DFT results

At the r2SCAN meta-GGA level, KSr3Ir2Ta2O12 [Pn-3, #201] shows a V/N of 12.6 Å^3/atom.
According to r2SCAN meta-GGA, LiLa2LuSi2O8F2 [P2_1, #4] has a mean linear thermal expansion coefficient at 300 K within the full quasi-harmonic approximation (r2SCAN) of 9.5 ppm/°C, a r²SCAN fraction of the positive part of CTE(300 K) compensated by modes with γi < 0 of 0.00 %, a lowest linear thermal expansion coefficient in any direction at 300 K (r2SCAN) of -1.3 ppm/°C and a maximum directional CTE α_max (r2SCAN, 300 K) of 21.7 ppm/°C.
At the r2SCAN+U level, BiCoGeO5 [Pbam, #55] (remark: the crystal is unstable) shows an O2 release energy of -0.54 eV per molecule.
According to PBEsol with Hubbard-I f levels, Yb5(PO4)3(OH) [P6_3, #173] has a calculated band gap in the Hubbard-I approximation (zero or set by a 4f level) of 2.7 eV.
According to HSE06 hybrid DFT, alpha-PbO2-type germanium dioxide [Pbcn, #60] has a calculated Eg of 3.98 eV. In the lab, GeO2 (rutile, P42/mnm) shows a band gap of 4.68 eV.
At the r2SCAN+rVV10 level, ScSiTe3 [R-3] shows a calculated Eg (direct) of 1.29 eV and a calculated Eg^SOC of 0.66 eV.
According to r2SCAN meta-GGA, the (01-11) surface of Ni2Ga2Ge [P-3m1] (no spin) has a γ_surf of 1.04 J/m^2.
At the r2SCAN+rVV10 level, 2H-cobalt oxyhydroxide (face: (0 0 1)) shows an area-averaged γ of the equilibrium crystal shape (ECS) of 1.43 J/m^2, a surface area fraction of the dominant form on the equilibrium crystal shape of 49 %, a flatness of the Wulff construction of 2.03, an elongation of the equilibrium crystal habit of 1, an ECS sphericity of 0.83 and a formation energy of a 5 nm nanoparticle of -1.188 eV per atom.
According to r2SCAN+rVV10, GdAg14Cd6GaSn6Te14Se14 [C2, #5] (remark: the magnetic order is undecided) has a net spin moment of 0.12 μB/atom.
At the r2SCAN meta-GGA level, the (1 0 2) surface of BeAlF5 (beryllium aluminum fluoride) [Pnma, #62] shows a γ_surf of 0.85 J/m^2.
At the r2SCAN+rVV10 level, LiB32P32 [P-43m, #215] shows a volumetric mass density of 2.98 g/cc, an E_compound − E_competing phases of 41 meV atom⁻¹, a crystal binding energy relative to isolated atoms of 5.33 eV per atom and a DOS(EF) of 0.08 per eV per atom.
At the HSE06 hybrid DFT level, LaMgSiO4F [C2/c, #15] shows a calculated Eg of 7.26 eV.
According to r2SCAN meta-GGA, the (0 0 1) surface of Nb-Au compound NbAu2 [I4/mmm, #139] has a workfunction of 4.35 eV.
At the r2SCAN+rVV10 level, Cs2Mg25Te26 [P-4m2] shows a net spin moment of 0.00 μB/atom.
According to r2SCAN+rVV10, MgRh3B (magnesium rhodium boride) [Pm-3m, #221] has a B0 of 201 GPa.
According to r2SCAN meta-GGA, a neutral vacancy on the oxygen sublattice (VO) in CuAl5O9 (copper aluminum oxide) [P-3, #147] has a change in total cell magnetization due to one vacancy of -2 Bohr magnetons.